Task: estimate the HSE result for the (100) PtNi6Zn2 surface (space group No. 12) (film thickness 3.8 Å).
Answer: WF 4.05 eV

Task: estimate the optB88-vdW result for a free-standing 2D crystal of TaSn3SSe7 (space group No. 6) (2 monolayers).
Answer: WF 5.51 eV

Task: estimate the r2SCAN+SOC result for the (110) surface of ScHfP2 (space group I41/amd) (7.4 Å film).
Answer: WF 3.97 eV

Q: What does HSE give for the (001) In5Sn2Bi4 surface (space group No. 10) (film thickness 11.0 Å)?
A: The WF is 4.14 eV.